| Formula | Space group | Case | Functional | Remark | Result |
|---|---|---|---|---|---|
| Mg₂ZnS₃ | P6₃/mcm, #193 | - | r2SCAN meta-GGA | - | softest optical mode frequency at q = 0 (negative if unstable) 87.61 cm⁻¹; average κ_L at 300 K 4.709 W m-1 K-1; phonon thermal conductivity perpendicular to the c-axis at 300 K 4.003 W m-1 K-1; κ_L along the c axis at 300 K 6.123 W m-1 K-1; isotropic average of the lattice thermal conductivity tensor at 300 K in the absence of isotopic disorder 4.852 W m-1 K-1 |
| Ga₂NP | Pmn2₁, #31 | - | DFT (PBEsol) | - | softest optical mode frequency at q = 0 (negative if unstable) 64.65 cm⁻¹ |
| Sc₄PAsBi₂ | P2/m, #10 | +5.4% shear, axes [010] and [001] | SevenNet-0 (machine-learned potential) | - | softest optical mode frequency at q = 0 (negative if unstable) 37.69 cm⁻¹ |
| NiCuSn4 | P4/mmm | +1.2% shear strain between [110] and [001] | r2SCAN meta-GGA | - | softest optical mode frequency at q = 0 (negative if unstable) 64.07 cm⁻¹ |
| CsLiNiF₆ | P312, #149 | keeping the CsLiPdF₆ lattice | r2SCAN meta-GGA | - | softest optical mode frequency at q = 0 (negative if unstable) 44.66 cm⁻¹ |
| NaCdI₃ | C2/m, #12 | keeping the AgCdI₃ lattice | SevenNet-0+D3(BJ) (machine-learned potential) | - | softest optical mode frequency at q = 0 (negative if unstable) -41.33 cm⁻¹ |
| Sr4SbPBr2 | I-4m2 | at 1 GPa | DFT (PBEsol) | - | softest optical mode frequency at q = 0 (negative if unstable) 46.46 cm⁻¹ |
| Mo2W2Se7S | Cm | -1.5% uniaxial strain along [001], other dimensions held | rVV10 | - | softest optical mode frequency at q = 0 (negative if unstable) 23.52 cm⁻¹ |
| GeBi₂Te₄ | R3m, #160 | - | DFT-LDA | - | softest optical mode frequency at q = 0 (negative if unstable) 35.46 cm⁻¹ |
| Li2Na2SeTe | P4mm | - | PET-OMat-S (machine-learned potential) | - | softest optical mode frequency at q = 0 (negative if unstable) -149.2 cm⁻¹ |
| TiMoS₄ | R3m, #160 | -0.8% strain applied along the [11̄00] axis | rVV10 | - | softest optical mode frequency at q = 0 (negative if unstable) 30.49 cm⁻¹ |
| MgZrNi₄ | F4̄3m, #216 | - | EAM (force field) | - | softest optical mode frequency at q = 0 (negative if unstable) 116.0 cm⁻¹ |
| AlBr₂I | P1̄, #2 | 6 GPa | PET-OMat-S+D3(BJ) (machine-learned potential) | - | softest optical mode frequency at q = 0 (negative if unstable) 61.99 cm⁻¹ |
| Zn₂ScPd₂ | C2/m, #12 | keeping the Mg₂ScPd₂ lattice | MACE-MPA-0 (machine-learned potential) | - | softest optical mode frequency at q = 0 (negative if unstable) 46.90 cm⁻¹ |
| Hg5Se4Te | R3m | - | r2SCAN meta-GGA | - | softest optical mode frequency at q = 0 (negative if unstable) 14.86 cm⁻¹ |
| B₂PAs | I4̄2d, #122 | -3% strain applied along the [110] axis | DFT (PBEsol) | - | softest optical mode frequency at q = 0 (negative if unstable) 212.2 cm⁻¹ |
| CdHg₂Zn₂Se₅ | Imm2, #44 | - | Stillinger-Weber (force field) | - | softest optical mode frequency at q = 0 (negative if unstable) 41.16 cm⁻¹ |
| Y₂Se₃ | C2/m, #12 | (001)-plane biaxial strain: -3% | DFT (PBEsol) | - | softest optical mode frequency at q = 0 (negative if unstable) 76.12 cm⁻¹ |
| LaYGa₂ | P4/mmm, #123 | - | DFT (PBEsol) | - | softest optical mode frequency at q = 0 (negative if unstable) 83.32 cm⁻¹; e-ph resistivity at 300 K (I ∥ ab) 31.32 μΩ-cm; c-axis ρ_e-ph at 300 K 53.47 μΩ-cm; e-ph coupling constant 0.380; average distance an electron travels between collisions at 300 K 6.684 nm |
| HfTaNbC₃ | P3̄m1, #164 | - | HSE06 hybrid DFT | - | softest optical mode frequency at q = 0 (negative if unstable) 81.53 cm⁻¹ |
| YPd | Cmcm | +2.4% uniaxial strain along [010] | HSE06 hybrid DFT | - | softest optical mode frequency at q = 0 (negative if unstable) 89.60 cm⁻¹ |
| GdPd₂In | Fm3̄m, #225 | (001)-plane biaxial strain: +2% | PET-OMat-S (machine-learned potential) | - | softest optical mode frequency at q = 0 (negative if unstable) 49.59 cm⁻¹ |
| Ba₃Mn₂O₅ | Immm, #71 | - | r2SCAN meta-GGA | not the ground state | softest optical mode frequency at q = 0 (negative if unstable) 74.83 cm⁻¹ |
| MgTlAsCl₆ | P312, #149 | - | DFT (PBEsol) | - | softest optical mode frequency at q = 0 (negative if unstable) 37.32 cm⁻¹; average high-frequency dielectric constant 3.836; isotropically averaged refractive index n(λ → ∞) 1.958; linear birefringence (e-ray index minus o-ray index) -0.038 |
| CaS3 | Aea2 | -2.25% biaxial strain in the (001) plane, other dimensions held | GAM | - | softest optical mode frequency at q = 0 (negative if unstable) 23.73 cm⁻¹; average high-frequency dielectric constant 5.178; isotropically averaged refractive index n(λ → ∞) 2.275 |
| InAl₃P₃As | Pmm2, #25 | (001)-plane biaxial strain: +1.5% | r2SCAN meta-GGA | - | softest optical mode frequency at q = 0 (negative if unstable) 77.02 cm⁻¹; average high-frequency dielectric constant 8.106; isotropically averaged refractive index n(λ → ∞) 2.847 |
| PtNiGe₂Si₂ | R3̄m, #166 | +1.2% strain applied along the [0001] axis | r2SCAN meta-GGA | - | softest optical mode frequency at q = 0 (negative if unstable) 55.87 cm⁻¹ |
| Ta2GaC MAX phase | P63/mmc | +2.4% uniaxial strain along [1-100], other dimensions held | DFT (PBEsol) | - | softest optical mode frequency at q = 0 (negative if unstable) 60.88 cm⁻¹ |
| La₆Zr₃O₂ | I4/mmm, #139 | - | MACE-MPA-0 (machine-learned potential) | - | softest optical mode frequency at q = 0 (negative if unstable) 19.19 cm⁻¹ |
| TaPd₂Ni | P4/mmm, #123 | (001)-plane biaxial strain: -3.6% | DFT (PBEsol) | - | softest optical mode frequency at q = 0 (negative if unstable) 103.2 cm⁻¹ |
| LaHS2 | P21/m | -2% uniaxial strain along [100] | r2SCAN meta-GGA | - | softest optical mode frequency at q = 0 (negative if unstable) 69.98 cm⁻¹ |
| MgScInAl | Pmmm, #47 | - | HSE06 hybrid DFT | - | softest optical mode frequency at q = 0 (negative if unstable) 141.5 cm⁻¹ |